Simulation summary

Formula	System	Theory	Remark	Stable charge state q at EF = EV (amorphous Si3N4) [e]	Most stable charge state when EF lies at the CBM of a-Si3N4 [e]
interstitial-type H defect near the boundary of non-crystalline Al2O3 on non-crystalline Si3N4	site in a-Si3N4 at 1.1 Å from interface no. 2, bound to 1 O in the +1 state and to 1 Al plus 1 Si in the -1 state	HISS	one site in one model; shallow levels aren't counted; its depth differs with its charge	1	-1
N vacancy near the interface of SiO2 on Si3N4 (model 2)	z = 4.9 Å into a-Si3N4 (z = 0 at interface 2), bonding neighbors: 3 Si	HISS	one site in one model; shallow levels aren't counted; its rebonding leaves an atom further out short of a bond	3	-3